{"compound": "ordered Al0.5Ga0.5P", "space_group": "P-4m2", "method": "optB88-vdW", "ΔE_mix vs. F-43m GaP and F-43m AlP [meV/atom]": 2.272}
{"compound": "Al3GaP4", "space_group": "P-43m", "method": "PBE", "ΔE_mix vs. F-43m GaP and F-43m AlP [meV/atom]": 2.409}